Calculated properties

bilayer of H-MoSeTe (Se-Mo-Te from the bottom) on H-MoSeTe (Te-Mo-Se from the bottom) in AbA BcB stacking, anion positions in capital letters, lowest atomic plane first by HSE06 on r2SCAN+rVV10 geometries (remark: not checked against measurements) => splitting of the top two valence bands at K 68 meV, mean electrostatic potential at the upper layer's atoms minus the lower's -64.3 mV